Computed values

| Compound | Symmetry | Functional | Remark | Mixing enthalpy with respect to I4̄2m CdHg₃Se₄ and I4̄2m CdHg₃Te₄ [meV atom⁻¹] |
|---|---|---|---|---|
| ordered Cd₀.₂₅Hg₀.₇₅Te₀.₂₅Se₀.₇₅ | Cm, No. 8 | DFT-HSE06 | doubtful: it includes the strain energy of another functional's geometry | 6.622 |